Computed values

| crystal | space group | theory | near-Fermi-level density of states (DOS, window half-width ≈ 0.4 eV) [states/eV per atom] |
|---|---|---|---|
| AlNi | C2/m, no. 12 | DFT (r2SCAN) | 0.409 |